[HSE06 hybrid DFT] AlLaO6ScY (R3, rhombohedral), -0.5% [11-20] uniaxial strain: calculated lowest direct bandgap = 6.085 eV
[DFT (PBEsol)] Na5NpO6 (C2/m, monoclinic): calculated lowest direct bandgap = 1.346 eV
[DFT (PBEsol)] BiGeI6Rb (P312, trigonal): calculated lowest direct bandgap = 2.378 eV
[DFT (PBEsol)] CaNbVO6 (Cm), +1.5% shear strain between [010] and [100]: calculated lowest direct bandgap = 2.587 eV
[DFT-LDA] Sn2Pt2S3Se5 (Pm), on the lattice of Ti2Pt2S3Se5: calculated lowest direct bandgap = 0.470 eV
[HSE06+D3(BJ)] C4H6 (C2/m): calculated lowest direct bandgap = 6.314 eV
[DFT (PBEsol)] K2Ga2IBr5 (P1): calculated lowest direct bandgap = 1.135 eV
[SOGGA11-X] orthorhombic Br3CsPb, -1.6% [010] uniaxial strain: calculated lowest direct bandgap = 5.445 eV, median photon energy hν for optical transitions = 9.007 eV